r2SCAN+rVV10 with the gap of HSE06, with independent particles gives Bi14O26Te7 in Fmm2 an imaginary part of the film's refractive index at 248 nm of 1.70 and a film RI at 248 nm of 2.58. r2SCAN+U with the gap of HSE06, with independent particles gives V3TaO10 in P1 an imaginary part of the film's refractive index at 248 nm of 1.67 and a film RI at 248 nm of 2.79. r2SCAN+D4, with independent particles gives GeSb4Se4 in P-3m1 an imaginary part of the film's refractive index at 248 nm of 2.45 and a film RI at 248 nm of 1.02. r2SCAN+rVV10 with the gap of HSE06, with independent particles predicts that SnBeLi2Te4 in I-4 has an imaginary part of the film's refractive index at 248 nm of 1.58 and a film RI at 248 nm of 2.78. r2SCAN with the gap of HSE06, with independent particles gives TaTiHf2Pb2BaKS12 in Pm an imaginary part of the film's refractive index at 248 nm of 1.59 and a film RI at 248 nm of 2.71. r2SCAN+D4 with the gap of HSE06, with independent particles predicts that Ag4Li2Te3 in P3m1 has an imaginary part of the film's refractive index at 248 nm of 2.06 and a film RI at 248 nm of 2.92. r2SCAN+D4 with the gap of HSE06, with independent particles predicts that Li4Cu2Te3 in P-3m1 has an imaginary part of the film's refractive index at 248 nm of 1.38 and a film RI at 248 nm of 2.90. r2SCAN with the gap of HSE06, with independent particles gives Nb2ScO2N3 in Cmcm an imaginary part of the film's refractive index at 248 nm of 1.61 and a film RI at 248 nm of 2.69.